Calculated properties

Q: What does SevenNet-0+D3(BJ) (machine-learned potential) give for Li2GeO3 (Cmc21)?
A: The formation energy from the elements is -2.08 eV atom⁻¹.

Task: estimate the DFT (PBEsol) result for orthorhombic In5BP5Sb (Pmm2, #25).
Answer: formation energy from the elements 0.03 eV atom⁻¹

Q: What does rev-vdW-DF2 give for tetragonal Co5Ni3 (I-4m2, #119) (remark: doubtful: it includes the strain energy of another functional's geometry)?
A: The formation energy from the elements is 0.00 eV atom⁻¹.

Q: What does r2SCAN meta-GGA give for monoclinic La3Te2S2 (C2/m, #12)?
A: The formation energy from the elements is -2.14 eV atom⁻¹.